First-principles data

| Formula | Symmetry | Case | Method | Isotropic average of the lattice thermal conductivity κl at 300 K from MLP-based BTE calculations [W/(m K)] | Lattice thermal conductivity (LTC) along the highest-LTC direction, MLFF-based BTE, 300 K [W/(m K)] | MLIP-BTE phonon thermal conductivity at 300 K, minimised over all directions [W/(m K)] | κL,max/κL,min at 300 K (MLIP, BTE) | Average isotopically pure lattice thermal conductivity at 300 K (BTE, machine-learning potential) [W/(m K)] | Average phonon broadening relative to mode frequency at 300 K from the BTE with a machine-learning force field [%] | expt. |
|---|---|---|---|---|---|---|---|---|---|---|
| ZrO2 | P42/nmc | temperature: 300, grain: 20 | Boltzmann equation in PET-MAD, on a structure that the potential relaxed and DFT didn't | 4.56 | 4.94 | 3.80 | 1.30 | 4.57 | 6.52 | thermal conductivity = 2.5 W/(m K) (tetragonal, ceramic, 293 K, Y2O3-stabilised (Y-TZP)) |
| BaTaNbSe₄ | #57 | temperature: 300 | Boltzmann equation in PET-MAD, on a structure that the potential relaxed and DFT didn't | 3.00 | 3.95 | 1.98 | 2.00 | 3.03 | 0.99 | - |